r2SCAN+rVV10 predicts that a free-standing (001) film of 6 cation layers cut from tetragonal (P42/nmc) ZrO2 (indexed on a 3.6 × 3.6 × 5.2 Å cell, with 1 NH3 taken up on each face per 26 Å² cell) (remark: not checked against measurements; the film left that phase as it relaxed, and what it became depends on the search) has an excess stress per face along the cell's 5.08 Å edge (positive if tensile) of -3.36 N/m, an excess stress per face perpendicular to the cell's 5.08 Å edge (positive if tensile) of -2.33 N/m and a magnitude of the shear excess stress per face along the cell's 5.08 Å edge of 4.25 N/m.